Simulation summary

CaAg2SnGe (Cmcm) | PET-OMat-S (machine-learned potential) | V/N: 23.2 A^3/atom
TaAuAg (P4/nmm), (110) surface, 6.0 Å film | GGA-PBEsol | N(E) within ~0.2 eV of E_F: 0.566 states/eV per atom
MoPt3Cu2 (P4/mmm), (101) surface, 5.3 Å film | SevenNet-0 (machine-learned potential) | surface formation energy: 1.77 J m⁻²
BaPbRu2O6 (P3m1, #156) | GGA-PBEsol | V/N: 14.4 A^3/atom
LaTaO4 (Cmc21), Ir substituting for Ta, 1 in 4 | GGA-PBEsol (remark: doubtful) | calculated largest energy gap near the Fermi level: 1.611 eV
PtPdNi2 (R-3m, #166) | GGA-PBEsol | incompressibility: 233 GPa
Ti2Mo6CN3 (C2, #5), V(N)^{×} center (next to 6 Mo), 36-atom simulation cell | r²SCAN+SOC | N(E) within ~0.4 eV of E_F: 0.486 states/eV per atom
In3Ga2As4Sb(11-20) (R3m, #160), film thickness 6.4 Å | r²SCAN | ionization potential: 5.15 eV
CaY2ZrP4 (P2/m), neutral Y vacancy (site 2 of 2), 32-atom cell | LDA | N(E) within ~0.4 eV of E_F: 0.390 states/eV per atom
In7GaTe3Se5 (P3m1, #156), V(In)^{×} center (site 1 of 7), 48-atom simulation cell | rVV10 | calculated energy of the lowest unoccupied state relative to the highest occupied state: 0.000 eV
Y3Zn2Ga (P4/mmm, #123), O(i)^{×} center, 24-atom simulation cell | r²SCAN+D3(BJ) | N(E) within ~0.4 eV of E_F: 0.609 states/eV per atom
Ti2OsRu3Si2 (Pn-3m, #224) | PET-OMAD-S (machine-learned potential) | Voigt–Reuss–Hill shear modulus: 136.4 GPa | E_Hill: 345.8 GPa | highest Γ-point phonon frequency of the simulation cell: 456.4 cm^-1 | ΔH_mix relative to TiRu2Si (Fm-3m) and TiOs2Si (Fm-3m): 0.032 meV atom⁻¹ | Poisson's ratio (Voigt–Reuss–Hill average): 0.268 | longitudinal sound velocity v_l (polycrystalline): 6.497 km/s
CaMg2Cu2 (I4/mmm, #139), Ca(Mg)^{×} center, 25-atom simulation cell | GGA-PBEsol | N(E) within ~0.4 eV of E_F: 0.486 states/eV per atom
Cu4Zn2Sn2SeS7 (Cc), far pair | GGA-PBEsol | E(pair) − E(isolated defects): -0.018 eV
LiCuRuBr6 (R3, #146) | r²SCAN+rVV10 (remark: doubtful: the gap is so narrow that the bands may be crossed or inverted) | calculated energy band gap: 0.10 eV
Y3C, (11-20)-cut slab, thickness ≈ 7 Å | SG4 | N(E) within ~0.2 eV of E_F: 0.981 states/eV per atom
Ti3Zn2N (P4_132, #213) | HISS | N(E) within ~0.4 eV of E_F: 0.672 states/eV per atom
IrRh2In4 (R-3m), (10-11) surface, 7.7 Å film | SCAN+rVV10 | calculated energy band gap: 0.00 eV
WMo (Cmme) | GGA-PBEsol | V/N: 15.5 A^3/atom
Ca4Ni3Bi8 (P-4m2), neutral Ni vacancy (site 3 of 3), 30-atom cell, from the pure elements | MACE-MPA-0 (machine-learned potential) | ΔE_f: 0.49 eV
LiAuS2 (C2/m), (100) surface, 6.7 Å film | HSE | ionization potential: 6.84 eV
SrMoF6 (P312, #149), Lu(Sr) center, 1 in every 6 substituted | r²SCAN | net spin magnetisation per cell: 13 μB | largest single-site spin moment (m_max): 1.372 μB
In2Ga2BAs5(010) (Cm, #8), film thickness 7.9 Å | HSE | nearest-neighbor distance averaged over all atoms: 2.323 Å | z_max − z_min of the slab's atomic positions: 6.980 Å | shortest nearest-neighbor distance: 2.039 Å
Ca2Sn2Se3S (I4/mmm, #139) | MS2 (remark: doubtful: it includes the strain energy of another functional's geometry) | ΔH_mix relative to CaSnS2 (P4/mmm) and CaSnSe2 (P4/mmm): 2.146 meV atom⁻¹
Cs2K2CdP2 (R-3m, #166) | SOGGA | hole effective mass (harmonic mean over directions): 1.390 m_0
Ni3GeSe4 (I-42m, #121), Se(i)^{×} center, 32-atom simulation cell, with respect to the elemental phases | MACE-MPA-0 (machine-learned potential) (remark: doubtful: the cells may differ in a second way, such as a distortion that only some of them made, so their differences needn't come from the stated change) | ΔE_f: 1.04 eV
VMo4Si10 (I4/mmm, #139), As(Si) center (site 1 of 5), 10% As-doped | r²SCAN | N(E) within ~0.4 eV of E_F: 0.146 states/eV per atom
NbWS3Se (P2_1/m, #11), two-dimensional (2D) nanosheet, 2L | rVV10 | cleavage energy: 0.48 J m⁻²
Nb2WMo, (110) film, about 9 Å thick | WC | calculated energy band gap: 0.00 eV
Ti2Ni-type Hf2Rh, Ta(Hf) center (6-fold site), 1 in every 16 substituted | r²SCAN | substitution energy: 0.60 eV
Ta4MoCr(110) (P4/mmm, #123), film thickness 11.2 Å | r²SCAN | nearest-neighbor distance averaged over all atoms: 2.652 Å | z_max − z_min of the slab's atomic positions: 9.023 Å | shortest nearest-neighbor distance: 2.567 Å
Cs2PbBr4(100) (C2/m, #12), film thickness 18.7 Å | r²SCAN+D3(BJ) (remark: doubtful: it includes the strain energy of another functional's geometry) | surface formation energy: 0.20 J m⁻²